Zr4Pt2O (space group No. 139) by r²SCAN => Zr 4d orbital occupancy per atom 2.9, occupied Zr 4d band center relative to the Fermi level -2.62 eV, Pt 5d orbital occupancy per atom 8.8, occupied Pt 5d band center relative to the Fermi level -4.17 eV, O 2p orbital occupancy per atom 4.8, occupied O 2p band center relative to the Fermi level -7.45 eV
LuCu2O4 (space group No. 88) by r²SCAN => net magnetization 0.00 μB/atom
NaCaBiCl6 (space group No. 163) by r2SCAN+rVV10 => m*_DOS (electrons) 3.0 m₀, effective conduction band density of states (300 K) 1.3e+20 cm⁻³, energy separation between the two lowest conduction bands 0.00 eV, valence-band hole effective mass 11 m₀, hole DOS effective mass 18 m₀, hole effective density of states (Nv) at 300 K 1.9e+21 cm⁻³
TiVIr2 (space group Cmcm) by r²SCAN => V quadrupolar coupling magnitude 3.25 MHz, highest-frequency V NQR line 0.692 MHz
CaNi2(VO)2(PO4)4 (space group No. 26) by r2SCAN+U => principal component of the electric field gradient at the calcium site 2.91 ×10²¹ V/m², EFG asymmetry parameter η at the Ca site 0.26, Ca quadrupolar coupling magnitude 2.87 MHz, highest-frequency Ca NQR line 0.611 MHz, principal component of the electric field gradient at the nickel site -7.31 ×10²¹ V/m², EFG asymmetry parameter η at the Ni site 0.86
Y2Rh3PtGa4 (space group No. 115) by r²SCAN => intraband plasma frequency 4.50 eV, RMS Fermi velocity 5.57 ×10⁵ m/s, resistivity–mean free path product (ρλ) 14.0 ×10⁻¹⁶ Ω m², smallest principal plasma frequency 3.74 eV, highest plasma frequency ωp in any direction 4.83 eV, ρλ product along the best axis 11.5 ×10⁻¹⁶ Ω m²
Li2SrCu2P2 (space group No. 166) by HSE06 => theoretical energy gap 0.00 eV
ZnNi2F6 (space group No. 136) by r2SCAN+U shifted to the HSE06 gap => long-wavelength index of refraction 1.54, electronic contribution to the dielectric constant 2.38, refractive index at 589 nm 1.55, optical anisotropy Δn in the long-wavelength limit 0.028, optical anisotropy Δn (589 nm) 0.029, νd 69
YPd4In2Al (space group No. 166) by r²SCAN => intraband plasma frequency 5.87 eV, RMS Fermi velocity 8.09 ×10⁵ m/s, resistivity–mean free path product (ρλ) 11.9 ×10⁻¹⁶ Ω m², smallest principal plasma frequency 5.33 eV, highest plasma frequency ωp in any direction 6.12 eV, ρλ product along the best axis 10.9 ×10⁻¹⁶ Ω m²
SrMo3(BO3)4 (space group No. 1) by r2SCAN+U => formation energy per atom -2.51 eV per atom
Ca6N3IBr2 (space group No. 164) by r²SCAN => Pugh ratio (K/G) 1.51, longitudinal sound velocity 5.46 km/s, shear sound velocity 3.24 km/s, average speed of sound 3.58 km/s, θ_Debye 386 K, κ_min 0.87 W/(m·K)
RbK3Tl4Br8 (space group No. 166) by r2SCAN+rVV10 => K quadrupolar coupling magnitude 0.215 MHz, highest-frequency K NQR line 0.120 MHz